Calculated properties

## TlCu(CO3)(OH) [P63/m]
r²SCAN+U+rVV10 results
distance to the convex hull: 6 meV atom⁻¹
ρ: 5.66 g/cc
energy of formation including the spin-orbit interaction: -1.157 eV/atom

## C4H7N8NaO3 [P-1]
r²SCAN+rVV10 results
dE_g/dP: -67.7 meV/GPa
calculated change in band gap per unit volumetric strain: 1.55 eV
calculated volume deformation potential of the minimum direct band gap: 1.31 eV
hydrostatic bulk modulus: 22.9 GPa